Simulation summary

When Ag1 H3 Li4 (space group R-3m) is calculated with vdW-DF3-opt2, the net moment is 0.0 μB per atom. When Br6 Hg3 Se2 Zr1 (space group C2/c) is calculated with r2SCAN+rVV10, the net moment is 0.0 μB per atom.